## tetragonal ZrSiO4 in I41/amd, no. 141, vacancy–hydrogen defect pair (V_O–H_i), charge -2, spin 1/2, about C1 symmetry, nucleus: Zr with 1 H at 1.87 Å and 6 O at 2.23 to 2.66 Å, with the most spin
PBEsol on HSE06 geometries results
remark: hardly checked against measurements for such a metal; much of the isotropic part may be the PAW potential's error; the isotropic part is numerically unsure by about 3 MHz; the orbital term is left out, and may be large; the isotropic part lacks core polarization
⁹¹Zr Fermi contact term A_iso: 49.1 MHz